Calculated properties

Rh₂RuZr₃ (space group P4/mmm, no. 123), Pd_{Ru} defect, site fraction 1/4 | DFT-r2SCAN | substitutional energy: 0.39 eV
4H-NbSe₂, Sn_{Nb} defect (site 1 of 3), site fraction 1/16 | optPBE-vdW (remark: doubtful: the cells may differ in a second way, such as a distortion that only some of them made, so their differences needn't come from the stated change) | substitutional energy: 3.37 eV
La₂STe₂ (space group Cmc2₁, no. 36) | N12-SX | computed Eg: 1.88 eV
PtSe₄Zr (space group C2/m, no. 12) | HSE06+D3 | computed Eg: 1.09 eV
Au₃Hg₄Mg₂ (space group C2/m, no. 12) | WC | N(E) within ~0.4 eV of EF: 0.261 states/eV per atom
Cd₂Hf₂Pt₃ (space group Cm, no. 8) | PET-MAD-S 1.6 (machine-learned potential) | cell volume per atom: 19.1 Å³ per atom
FeRbSe₂ (space group C2/c, no. 15), neutral V_{Se} defect, periodic cell with 32 atoms | r2SCAN+rVV10 | cell spin magnetic moment: 0.000 Bohr magnetons | largest local magnetic moment (spin contribution): 3.449 Bohr magnetons
ScTe (space group P6₃/mmc, no. 194), Sn_{Sc} defect, dopant: Sn, 6.25% | DFT-r2SCAN | unit-cell edge length a: 4.150 Å | unit-cell parameter c: 13.89 Å | average bond length at the dopant site (6 nearest neighbors): 3.073 Å | relative change in mean atomic volume: 1.960 %
AsSb₄Te₇ (space group P3̄m1, no. 164), Si_{As} defect, site fraction 1/4 | rVV10 | substitutional energy: 0.13 eV
AuPd₈Sn₂ (space group Immm, no. 71) | DFT-r2SCAN | unit-cell edge length a: 4.167 Å | length of lattice vector b: 7.259 Å | unit-cell parameter c: 12.06 Å
Sc3Ni4Ge4 (space group Immm), neutral Sc vacancy (6-fold site), 33-atom cell, from the pure elements | DFT-r2SCAN | formation energy: 3.36 eV
BiCsSr (101) (space group P4/nmm, no. 129), 9.6 Å thick film | SCAN+rVV10 | conduction band minimum below the vacuum level: 1.79 eV
CoGa₂Ir (110) (space group P4/mmm, no. 123), 8.3 Å thick film | DFT (LDA) | N(E) within ~0.2 eV of EF: 0.679 states/eV per atom | largest local magnetic moment (spin contribution): 0.001 Bohr magnetons
CaNi₄Sb₂ (space group P4₂/mnm, no. 136), neutral Hᵢ defect, periodic cell with 28 atoms | DFT-HSE06 | N(E) within ~0.4 eV of EF: 0.509 states/eV per atom
Ag6Al, (101) film, about 9 Å thick ({771} on the underlying cubic axes) | GAM (remark: doubtful) | N(E) within ~0.2 eV of EF: 0.306 states/eV per atom
Al₃InN₄ (space group Amm2, no. 38) | PET-MAD-S 1.6 (machine-learned potential) | shear modulus (VRH average): 89.82 GPa | Hill Young's modulus EH: 230.6 GPa | E_mix (ref. AlN and InN, both P42/mnm): 66.49 meV atom⁻¹ | VRH Poisson's ratio: 0.284 | Vickers hardness (empirical model): 13.56 GPa | speed of sound (longitudinal, polycrystalline): 8.296 km s⁻¹